Compound  Symmetry  Functional  Refractive index n at 39° from [100] (λ = 589 nm)  Refractive index n along [010] at λ = 589 nm  Refractive index (589 nm, 14° from c)
ThTi2O6  C2/c  r²SCAN shifted to the HSE06 gap  2.17  2.27  2.30